First-principles data

Crystal; Space group; System; Theory; Remark; Formation energy [eV]
Hf5TiC6; P4/mmm, No. 123; neutral vacant C site (site 3 of 4), 48-site supercell, all Δμ = 0 relative to the elemental phases; r2SCAN+rVV10; -; 1.13
Fe15Pd; Pm-3m; neutral Pd-on-Fe antisite (site 4 of 4), 32-atom cell, Fe-rich; LDA; -; -0.26
SnSi9; I-4; neutral Sn vacancy, 40-atom cell, Sn-rich; vdW-DF-C09; doubtful: it includes the strain energy of another functional's geometry; 3.53
SnGe2SSe2; P1; neutral S-on-Se antisite (site 4 of 4), 36-atom cell, from the pure elements; GGA-PBEsol; -; -0.01
ordered Sn0.5Ge0.0625Si0.4375; P-4, No. 81; neutral vacant Sn site (site 1 of 4), 32-site supercell, all Δμ = 0 relative to the elemental phases; rVV10; doubtful: it includes the strain energy of another functional's geometry; 2.84
BaIn2Te4; I422, No. 97; neutral vacant Te site, 28-site supercell, all Δμ = 0 relative to the elemental phases; HSE06; -; 1.94
Ga3Al3PAs5; Pm, No. 6; neutral vacant Al site (site 1 of 3), 24-site supercell, all Δμ = 0 relative to the elemental phases; GGA-PBEsol; doubtful; 3.51
Sn2PtS4Se2; -; neutral vacant Se site (next to 1 Pt and 2 Sn) in a sheet, 27-site supercell, all Δμ = 0 relative to the elemental phases; r2SCAN+SOC; doubtful: it includes the strain energy of another functional's geometry; 1.69
La2FeAlO6; I4/m; neutral Fe vacancy, 40-atom cell, from the pure elements; GGA-PBEsol; "not the ground state; doubtful"; 2.44
MgY2Ag; Fm-3m, No. 225; neutral vacant Ag site, 32-site supercell, all Δμ = 0 relative to the elemental phases; HSE06; doubtful: it includes the strain energy of another functional's geometry; 2.03
GeSi13C2; Cm; neutral Si vacancy (site 4 of 10), 32-atom cell, from the pure elements; PET-OMat-S (machine-learned potential); doubtful: a label or description may not fit the structure that was computed; 1.51
HfZr2PtTe8; P3m1, No. 156; neutral vacant Zr site (site 1 of 2), 36-site supercell, all Δμ = 0 relative to the elemental phases; r2SCAN+D3(BJ)+SOC; doubtful: it includes the strain energy of another functional's geometry; 4.93
MgGa12; Im-3, No. 204; neutral Mg-on-Ga antisite defect, supercell size: 26 atoms, chemical potential limit: Mg-rich; r²SCAN; doubtful; -0.37
TiWCo4; P-6m2, No. 187; neutral vacant Co site (site 2 of 3), 36-site supercell, all Δμ = 0 relative to the elemental phases; GGA-PBEsol; -; 1.98
MgCdZnSe3; P63mc, No. 186; neutral Zn-on-Cd antisite defect, 36-site supercell, all Δμ = 0 relative to the elemental phases; HSE06; doubtful: it includes the strain energy of another functional's geometry; -0.32
SnSi6C2Ge5; P1, No. 1; neutral vacant Si site (site 2 of 6), 28-site supercell, all Δμ = 0 relative to the elemental phases; r2SCAN+rVV10; doubtful: it includes the strain energy of another functional's geometry; 1.22
GaAl2As3; P3m1; neutral As vacancy (next to 1 Al and 3 Ga), 24-atom cell, from the pure elements; rSCAN; doubtful: it includes the strain energy of another functional's geometry; 3.70
Ti3InN2; P63/mmc, No. 194; neutral vacant N site, 48-site supercell, all Δμ = 0 relative to the elemental phases; HSE06; doubtful: it includes the strain energy of another functional's geometry; 3.38
In3GaAlSb5; Imm2; neutral Ga-on-Sb antisite (site 3 of 5), 30-atom cell, from the pure elements; r²SCAN; -; 1.52
Zr6RhSb2; P31m; neutral H interstitial, 27-atom cell, from the pure elements; r2SCAN+SOC; doubtful: it includes the strain energy of another functional's geometry; -0.62
PdAuAg6; P-6m2, No. 187; neutral vacant Ag site (site 2 of 2), 24-site supercell, all Δμ = 0 relative to the elemental phases; GGA-PBEsol; -; 1.19
LaCu4In; F-43m, No. 216; neutral vacant Cu site, 24-site supercell, all Δμ = 0 relative to the elemental phases; mBEEF; doubtful: it includes the strain energy of another functional's geometry; 0.88
ZrP; R3m, No. 160; neutral interstitial Zr, supercell size: 28 atoms, chemical potential limit: P-rich; LDA; doubtful: it includes the strain energy of another functional's geometry; 5.79
Rb2ScInBr6; R-3; neutral In interstitial, 30-atom cell, from the pure elements; r2SCAN+rVV10; -; 1.84
YbBi2O4I; P4/mmm, No. 123; neutral vacant Bi site, 32-site supercell, all Δμ = 0 relative to the elemental phases; GGA-PBEsol; -; 5.60
Ti3Ir4In; P4/mmm, No. 123; neutral vacant Ti site (site 3 of 3), 32-site supercell, all Δμ = 0 relative to the elemental phases; HSE06; doubtful: it includes the strain energy of another functional's geometry; 3.54
Sr3RhN3; P63/m, No. 176; neutral vacant Rh site, 28-site supercell, all Δμ = 0 relative to the elemental phases; SevenNet-l3i5 (machine-learned potential); -; 2.73
La3Ni8Sn; Cm, No. 8; neutral vacant Ni site (site 4 of 4), 36-site supercell, all Δμ = 0 relative to the elemental phases; HSE06; doubtful: it includes the strain energy of another functional's geometry; 0.96
Mg6La2Si3; P31m; neutral Si-on-Mg antisite (7-fold site), 66-atom cell, from the pure elements; PET-OMat-S (machine-learned potential); -; 0.77
Pd3Bi2S2; I213, No. 199; neutral Pd-on-Bi antisite defect, 28-site supercell, all Δμ = 0 relative to the elemental phases; LDA; doubtful: it includes the strain energy of another functional's geometry; 1.87
CaMn4Al8; Immm, No. 71; neutral vacant Al site (12-fold site), 26-site supercell, all Δμ = 0 relative to the elemental phases; MACE-MPA-0 (machine-learned potential); -; 2.21
Al3PO7; R3m, No. 160; neutral vacant O site (3-fold site), 33-site supercell, all Δμ = 0 relative to the elemental phases; GGA-PBEsol; -; 6.98